Computed values

Calculations on a tungsten adatom on hafnium (0001) with DFT (PBEsol) (remark: functionals disagree on its spin) yield an energy change upon incorporation by exchange with a surface atom of -1.604 eV. With DFT (PBEsol), we obtain for a tungsten adatom on palladium (100) (remark: the adatom is metastable, as it's lower once it enters or rearranges the surface) an energy change upon incorporation by exchange with a surface atom of -1.659 eV. With r²SCAN+rVV10, we obtain for one W adatom on the Cu(110) surface biaxially compressed by 1.5% (remark: the adatom is metastable, as it's lower once it enters or rearranges the surface; the adatom is partly embedded, or the surface buckles under it) an energy change upon incorporation by exchange with a surface atom of -0.595 eV. Calculations on an yttrium adatom on platinum (100) with r²SCAN+rVV10 yield an energy change upon incorporation by exchange with a surface atom of -0.169 eV. With r²SCAN+rVV10, we obtain for a cobalt adatom on gold (100) an energy change upon incorporation by exchange with a surface atom of -0.115 eV. With r²SCAN+rVV10, we obtain for a single Mo atom adsorbed on the Al(111) surface at a biaxial tensile strain of 3% (remark: functionals disagree on its spin) an energy change upon incorporation by exchange with a surface atom of -2.084 eV. Calculations on an isolated W adatom on Ta(110) with 25% Pt in the top layer with r²SCAN+rVV10 (remark: the added element's arrangement is assumed) yield an energy change upon incorporation by exchange with a surface atom of -1.043 eV.